MoTe2 (P-6m2) | DFT-LDA | orientationally averaged effective hole mass (harmonic average) 2.740 m0
Sn4Si12C4Ge11P (Cm) | r2SCAN meta-GGA | electronic DOS in a window of about ±0.4 eV centered on the Fermi energy 0.099 states/eV per atom
Y8SiAs4S3 (R-3m), Ge substituting for As (site 1 of 2), 1 in every 8 substituted | GGA-PBEsol | substitution energy E_sub 1.27 eV
Ag4CdGe2S7 (Cc), Br substituting for S (site 6 of 7), 1 in every 14 substituted | PET-OMat-S (machine-learned potential) | substitution energy E_sub 0.20 eV